At the DFT (r2SCAN) level, rhombohedral Y₂ScFe₆Os₃B₆ (R3̄m) shows a theoretical density of 9.18 g cm⁻³, an E_hull (compound itself excluded from the hull) of 102 meV per atom, an atomization energy per atom of 5.99 eV per atom and a total DOS at the Fermi energy of 0.35 per eV per atom.
According to r2SCAN+rVV10, monoclinic VPt₂Sb₃ (Cm) has a theoretical density of 10.61 g cm⁻³, an E_hull (compound itself excluded from the hull) of 65 meV per atom, an atomization energy per atom of 4.73 eV per atom and a total DOS at the Fermi energy of 0.35 per eV per atom.
At the DFT (r2SCAN) level, orthorhombic BaHfAg₄ (Pmma) shows a theoretical density of 8.74 g cm⁻³, an E_hull (compound itself excluded from the hull) of 170 meV per atom, an atomization energy per atom of 3.33 eV per atom and a total DOS at the Fermi energy of 0.61 per eV per atom.
According to r2SCAN+rVV10, cubic K₁₆LiMgV₈Mn₆H₄₈ (Fm3̄m) has a theoretical density of 2.51 g cm⁻³, an E_hull (compound itself excluded from the hull) of 41 meV per atom, an atomization energy per atom of 2.63 eV per atom and a total DOS at the Fermi energy of 0.21 per eV per atom.
At the DFT (PBEsol) level, hexagonal MgCr₂C (P6₃/mmc) shows a theoretical density of 4.90 g cm⁻³, an E_hull (compound itself excluded from the hull) of 178 meV per atom and a total DOS at the Fermi energy of 0.91 per eV per atom.
According to DFT (r2SCAN), YScAl2O6 (C2/c) has a theoretical density of 4.03 g cm⁻³, an E_hull (compound itself excluded from the hull) of 25 meV per atom and an atomization energy per atom of 6.84 eV per atom.
According to DFT (r2SCAN), orthorhombic La₅PtGa₃P (Imm2) has a theoretical density of 6.77 g cm⁻³, an E_hull (compound itself excluded from the hull) of 53 meV per atom, an atomization energy per atom of 4.70 eV per atom and a total DOS at the Fermi energy of 0.80 per eV per atom.
According to DFT (r2SCAN), cubic ordered Sc₀.₇₅Al₀.₂₅N (P4̄3m) has a theoretical density of 3.38 g cm⁻³, an E_hull (compound itself excluded from the hull) of 343 meV per atom and an atomization energy per atom of 6.05 eV per atom.
According to r2SCAN+rVV10, SbAs (P2/m) has a theoretical density of 6.09 g cm⁻³, an E_hull (compound itself excluded from the hull) of 24 meV per atom, an atomization energy per atom of 2.91 eV per atom and a total DOS at the Fermi energy of 0.12 per eV per atom. Experiment gives SbAs (allemontite, R-3m) a density of 6 g/cm³.
At the DFT (r2SCAN) level, trigonal Hf₂TaC₂N (P3̄m1) shows a theoretical density of 13.61 g cm⁻³, an E_hull (compound itself excluded from the hull) of 14 meV per atom, an atomization energy per atom of 8.06 eV per atom and a total DOS at the Fermi energy of 0.26 per eV per atom.
According to DFT (r2SCAN), monoclinic In₂RuO₅ (Cc) has a theoretical density of 7.01 g cm⁻³, an E_hull (compound itself excluded from the hull) of 80 meV per atom and an atomization energy per atom of 4.69 eV per atom.
According to r2SCAN+U, cubic GeV₂O₄ (Fd3̄m) has a theoretical density of 5.29 g cm⁻³ and an E_hull (compound itself excluded from the hull) of 76 meV per atom.
At the r2SCAN+rVV10 level, orthorhombic K₄CdO₃ (Imm2) shows a theoretical density of 3.25 g cm⁻³, an E_hull (compound itself excluded from the hull) of 80 meV per atom and an atomization energy per atom of 2.93 eV per atom.
According to DFT (r2SCAN), trigonal ordered K₀.₅Li₁.₅S (P3̄m1) has a theoretical density of 1.89 g cm⁻³, an E_hull (compound itself excluded from the hull) of 47 meV per atom and an atomization energy per atom of 3.33 eV per atom.
According to r2SCAN+U, Gd2Ni2O5 (Cmcm) has a theoretical density of 6.61 g cm⁻³ and an E_hull (compound itself excluded from the hull) of 320 meV per atom.
At the r2SCAN+rVV10 level, Ti3S4F (C2/m) shows a theoretical density of 3.40 g cm⁻³, an E_hull (compound itself excluded from the hull) of 46 meV per atom, an atomization energy per atom of 5.45 eV per atom and a total DOS at the Fermi energy of 0.39 per eV per atom.